{"formula": "ZnNiGeO₄ (112) surface", "sg": "No. 91", "xc": "r2SCAN+U", "surface energy [J/m2]": 1.57}